Simulation summary

When the Ga2Al3O8(100) surface (C2/m) (t_film = 9.0 Å) is calculated with OFR2, the vacuum work function is 6.69 eV.

When the (10-10) surface of Ta6Nb (R-3) (10.6 Å film) is calculated with vdW-DF, the vacuum work function is 4.00 eV.

When a (010)-oriented slab of Mg2ZnSi (thickness ≈ 8 Å, indices referred to the ordered cell) is calculated with HSE06 hybrid DFT, the vacuum work function is 4.11 eV.

When a (110)-oriented slab of MgY2Ag (~10 Å thick, outermost Ag replaced by Au) is calculated with r2SCAN meta-GGA, the vacuum work function is 3.67 eV.

We ran rev-vdW-DF2 on the LaPtPdIn(11-20) surface (R3m) (t_film = 6.9 Å) and found that its vacuum work function is 3.72 eV.

We ran DFT (PBEsol) on a neutral vacancy on the Mo sublattice (next to 6 S) in a sheet of Mo3S5Te (supercell of 27 atoms) (remark: doubtful) and found that its vacuum work function is 4.85 eV.

We ran HSE03+SOC on the TaRh2Ga(110) surface (P4/mmm) (t_film = 8.1 Å) and found that its vacuum work function is 4.57 eV.

When the FeRh2Al3(101) surface (P4/mmm) (t_film = 8.3 Å) is calculated with DFT (PBEsol), the vacuum work function is 4.25 eV.

When the Mo3Cr(110) surface (P4/mmm) (t_film = 6.5 Å) is calculated with vdW-DF3-opt2, the vacuum work function is 4.93 eV.

We ran HISS on the SrPdZnGa2(100) surface (I-4m2) (t_film = 8.7 Å) and found that its vacuum work function is 3.64 eV.

When the (11-20) surface of Hf4InGaN2 (P-6m2) (8.0 Å film) is calculated with DFT (PBEsol), the vacuum work function is 3.46 eV.

We ran HLE17 on the Mg3PdGa2Al3(10-10) surface (P-62m) (t_film = 11.9 Å) and found that its vacuum work function is 4.48 eV.

When the YZnNiGe2(100) surface (I-4m2) (t_film = 8.0 Å) is calculated with DFT-LDA, the vacuum work function is 4.26 eV.

When an isolated sheet of NbSeTe (R3m) (1 ML) is calculated with DFT-LDA (remark: doubtful), the vacuum work function is 5.47 eV.

We ran r2SCAN meta-GGA on the (110) surface of Fe2CuAl3 (P4/mmm) (6.1 Å film) and found that its vacuum work function is 4.60 eV.

We ran DFT (PBEsol) on the (11-20) surface of ZrCo2P2 (P-3m1) (7.3 Å film) and found that its vacuum work function is 4.46 eV.